Simulation summary

r²SCAN run on intermetallic InGaSn [I4mm] finished: resistivity times mean free path along worst axis = 11.8 ×10⁻¹⁶ Ω m²
r²SCAN+rVV10 run on In4AsSe3 [I4/mmm] finished: resistivity times mean free path along worst axis = 15.5 ×10⁻¹⁶ Ω m²
r²SCAN run on SrTaNbIr2 [I-4m2] finished: resistivity times mean free path along worst axis = 24.1 ×10⁻¹⁶ Ω m²
r²SCAN run on copper hafnium zirconium sulfide CuHfZrS4 [Imma] finished: resistivity times mean free path along worst axis = 23.3 ×10⁻¹⁶ Ω m²
r²SCAN run on intermetallic VPd6Bi [P4/mmm] finished: resistivity times mean free path along worst axis = 18.9 ×10⁻¹⁶ Ω m²
r²SCAN run on thallium manganese chromium selenide Tl3Mn2CrSe6 [C2/m] finished: resistivity times mean free path along worst axis = 53.6 ×10⁻¹⁶ Ω m², spin polarisation of current = 64 %
r²SCAN run on palladium indium germanide Pd8In2Ge [Immm] finished: resistivity times mean free path along worst axis = 20.3 ×10⁻¹⁶ Ω m²
r²SCAN run on Mo2PuSi2C [P4/mmm] finished: resistivity times mean free path along worst axis = 33.4 ×10⁻¹⁶ Ω m²
r²SCAN run on BaMg10Al2 [Fmmm] finished: resistivity times mean free path along worst axis = 25.8 ×10⁻¹⁶ Ω m²
r²SCAN+rVV10 run on calcium yttrium telluride CaY3Te4 [Cmmm] finished: resistivity times mean free path along worst axis = 19.7 ×10⁻¹⁶ Ω m²
r²SCAN run on intermetallic Ag2InSn [P4/mmm] finished: resistivity times mean free path along worst axis = 11.0 ×10⁻¹⁶ Ω m²
r²SCAN run on yttrium iridium palladium germanide Y2Ir3PdGe4 [P-4m2] finished: resistivity times mean free path along worst axis = 57.0 ×10⁻¹⁶ Ω m²
r²SCAN run on Sc3Pd5Zn [P63/mcm] finished: resistivity times mean free path along worst axis = 13.4 ×10⁻¹⁶ Ω m²
r²SCAN run on intermetallic Li5In4 [P-3m1] finished: resistivity times mean free path along worst axis = 25.1 ×10⁻¹⁶ Ω m²
r²SCAN run on intermetallic LaMg7Ni5 [Imm2] finished: resistivity times mean free path along worst axis = 36.3 ×10⁻¹⁶ Ω m²
r²SCAN run on Cu3SbSe4 [Pmn21] finished: resistivity times mean free path along worst axis = 142 ×10⁻¹⁶ Ω m²